First-principles data

calcium scandate (Pnma, no. 62), neutral Va_O, under oxygen-rich conditions / DFT (r2SCAN) / E_form 7.1 eV